PET-OMat-S (machine-learned potential) predicts that platinum cobalt germanide (PtCo₂Ge₆) (space group #71) has a volume of 16.2 Å³/atom.
SCAN predicts that Ru₂Pt intermetallic (space group #71) has a density of states within about 0.2 eV of the Fermi level of 0.756 states/eV per atom and a mean Fermi velocity of 5.194 10⁵ m/s.
GFN1-xTB (tight binding) gives ordered In₀.₅Ga₀.₅N (space group #8) (-2.25% biaxial strain in the (010) plane, other dimensions held) an energy relative to the unstrained cell of 10.28 meV/atom and a mean in-plane stress, positive in tension of -5.151 GPa.
B3LYP gives zinc-blende LiCl a calculated band gap of 7.77 eV. Experiment gives LiCl (rock-salt, Fm-3m) a band gap of 9.5 eV (approximate).